Crystal; Space group; Case; Theory; Electrical resistivity at 300 K [micro-ohm cm]
TiNbWAl; P4mm; -; PBEsol; 41.7
Y₃Rh₂Ag; P4/mmm; using the Sc₃Rh₂Ag cell parameters; PBEsol; 15.3